First-principles data

Task: estimate the r²SCAN+rVV10 result for a gain peak (mostly the O-H stretch of OH bonded to Si) in the infrared difference spectrum (after less before, reacting groups only, field normal to the surface, 20 cm-1 line width) of the step O-H* + HfCl4 → O-HfCl3* + HCl on α-quartz SiO2(10-10) (7.6 vicinal silanols nm⁻²) (A_cell = 1.3 nm²) (remark: not checked against measurements; the product may have lower forms).
Answer: gain in integrated IR intensity per cell, taken as that of one line of matching height 43 km/mol